First-principles data

crystal	symmetry	case	method	remark	result	measured
InHf4N4	I4/m, tetragonal	-	GGA-PBEsol	-	lowest zone-center optical phonon frequency (negative if imaginary) 37.27 cm^-1	-
PbSnSSe	P2/m, monoclinic	uniaxial strain ∥ [100]: -1.5%, transverse dimensions constant	r²SCAN	-	lowest zone-center optical phonon frequency (negative if imaginary) -77.04 cm^-1	-
MgCl2	I-42d, tetragonal	-	N12	doubtful: it relaxed to a cell whose proportions differ from the given one's by over 8%	lowest zone-center optical phonon frequency (negative if imaginary) 86.13 cm^-1; mean electronic dielectric constant ε_∞ 1.955; long-wavelength index of refraction (isotropic average) 1.398; linear birefringence (e-ray index minus o-ray index) 0.005	MgCl2 (R-3m): refractive index 1.675 (at 589 nm)
SrCaCd2	Fm-3m	-	PET-MAD-S 1.6 (machine-learned potential)	-	lowest zone-center optical phonon frequency (negative if imaginary) 64.11 cm^-1	-
NbAu3	P4/nmm	-	PET-OMat-S (machine-learned potential)	-	lowest zone-center optical phonon frequency (negative if imaginary) 42.88 cm^-1	-
wurtzite AlSb	-	biaxial ε_∥ = -0.75%, (0001) plane	GGA-PBEsol	-	lowest zone-center optical phonon frequency (negative if imaginary) 43.69 cm^-1; average lattice thermal conductivity at 300 K 31.56 W/m-K; basal-plane (⊥ c) lattice thermal conductivity at T = 300 K 31.16 W/m-K; c-axis component of the lattice thermal conductivity tensor at 300 K 32.37 W/m-K; direction-averaged lattice contribution to the thermal conductivity at 300 K with every element isotopically pure 32.15 W/m-K	unstrained AlSb (F-43m): thermal conductivity 0.6 W/(cm K) (298 K, lattice part); unstrained AlSb (sphalerite, F-43m): thermal conductivity 60 W/(m K) (300 K)
ZrSiC2	P6_3mc, hexagonal	-	PET-OMat-S (machine-learned potential)	-	lowest zone-center optical phonon frequency (negative if imaginary) 62.74 cm^-1	-
In2BiSbS4	P2/m, monoclinic	-	GGA-PBEsol	-	lowest zone-center optical phonon frequency (negative if imaginary) -38.70 cm^-1	-
Au3NbSeTe3	R3m, rhombohedral	-	r²SCAN	-	lowest zone-center optical phonon frequency (negative if imaginary) 34.68 cm^-1; mean electronic dielectric constant ε_∞ 9.246; long-wavelength index of refraction (isotropic average) 3.041	-
CdZn7S4Se4	P3m1, trigonal	-	Stillinger-Weber (force field)	-	lowest zone-center optical phonon frequency (negative if imaginary) 31.10 cm^-1	-
beta-BaZrP2O8	-	-	GGA-PBEsol	-	lowest zone-center optical phonon frequency (negative if imaginary) -46.71 cm^-1	-
wurtzite InP	P6_3mc, hexagonal	uniaxial strain ∥ [11-20]: -2.4%, transverse dimensions constant	Vashishta (force field)	-	lowest zone-center optical phonon frequency (negative if imaginary) 67.73 cm^-1	-
MgHg4Se4Te	I-4m2, tetragonal	biaxial ε_∥ = +1.2%, (001) plane	PET-OMat-S (machine-learned potential)	-	lowest zone-center optical phonon frequency (negative if imaginary) 18.64 cm^-1	-
Zn3CdGa2P2N8	P1	-	GGA-PBEsol	-	lowest zone-center optical phonon frequency (negative if imaginary) 103.8 cm^-1; mean electronic dielectric constant ε_∞ 5.681; long-wavelength index of refraction (isotropic average) 2.384	-
TaCu2In	Fm-3m, cubic	+3% biaxial strain in (110), no Poisson relaxation	PET-OMat-S (machine-learned potential)	-	lowest zone-center optical phonon frequency (negative if imaginary) 109.8 cm^-1	-
Co2PdSn4	R-3m, rhombohedral	biaxial ε_∥ = +1.5%, (0001) plane	r²SCAN	-	lowest zone-center optical phonon frequency (negative if imaginary) 88.05 cm^-1	-
ZrTi2GeO8	I-4, tetragonal	constrained to the Hf2ZrGeO8 lattice	HSE	-	lowest zone-center optical phonon frequency (negative if imaginary) 22.85 cm^-1	-
AsPO2F6	P-1, triclinic	at 4 GPa	PET-OMAD-S+D3(BJ) (machine-learned potential)	-	lowest zone-center optical phonon frequency (negative if imaginary) 55.51 cm^-1	-
akimotoite (MgSiO3)	R-3, rhombohedral	-	HSE	-	lowest zone-center optical phonon frequency (negative if imaginary) 286.6 cm^-1	-
ordered Zr0.5Ti0.5S3	Pm, monoclinic	+3.6% shear, axes [010] and [001]	HSE06+D3(BJ)	-	lowest zone-center optical phonon frequency (negative if imaginary) 85.58 cm^-1	-
IrAuCu2	R3m	on the lattice of NiAuCu2	r²SCAN	-	lowest zone-center optical phonon frequency (negative if imaginary) 63.00 cm^-1	-
BaSe2S	Cc, monoclinic	-	GGA-PBEsol	-	lowest zone-center optical phonon frequency (negative if imaginary) 32.46 cm^-1; mean electronic dielectric constant ε_∞ 7.834; long-wavelength index of refraction (isotropic average) 2.799	-
LaClBrI	R3m, rhombohedral	-	HSE06+D3	-	lowest zone-center optical phonon frequency (negative if imaginary) 63.82 cm^-1	-
CaSnS3	Pnma, orthorhombic	-	GGA-PBEsol	-	lowest zone-center optical phonon frequency (negative if imaginary) -54.89 cm^-1	-
Sc3AgAl2	P4/mmm	on the lattice of Sc3CuAl2	HSE	-	lowest zone-center optical phonon frequency (negative if imaginary) 97.02 cm^-1	-
V5Ni	Cmmm	at 4.5 GPa	r²SCAN	-	lowest zone-center optical phonon frequency (negative if imaginary) 147.3 cm^-1	-
GaAl4Sb3As2	R3m, rhombohedral	-	MACE-MPA-0 (machine-learned potential)	-	lowest zone-center optical phonon frequency (negative if imaginary) 38.02 cm^-1	-
Sr4As2HBr	R-3m, rhombohedral	-	GGA-PBEsol	-	lowest zone-center optical phonon frequency (negative if imaginary) 41.27 cm^-1; mean electronic dielectric constant ε_∞ 6.548; long-wavelength index of refraction (isotropic average) 2.559	-
Cd3HgS2Se2	P3m1, trigonal	-	Stillinger-Weber (force field)	-	lowest zone-center optical phonon frequency (negative if imaginary) 43.80 cm^-1	-
FeC4O4	Ibam, orthorhombic	constrained to the RuC4O4 lattice	rVV10	-	lowest zone-center optical phonon frequency (negative if imaginary) 23.70 cm^-1	-
ordered Hf0.5Zr0.5O2	I-4m2, tetragonal	at 7.5 GPa	GGA-PBEsol	-	lowest zone-center optical phonon frequency (negative if imaginary) 111.5 cm^-1; average lattice thermal conductivity at 300 K 8.426 W/m-K; basal-plane (⊥ c) lattice thermal conductivity at T = 300 K 10.77 W/m-K; c-axis component of the lattice thermal conductivity tensor at 300 K 3.733 W/m-K; direction-averaged lattice contribution to the thermal conductivity at 300 K with every element isotopically pure 8.459 W/m-K	-
Cu3Au-type Pt3In	-	+0.75% uniaxial deformation along [111]	r²SCAN	-	lowest zone-center optical phonon frequency (negative if imaginary) 96.35 cm^-1	-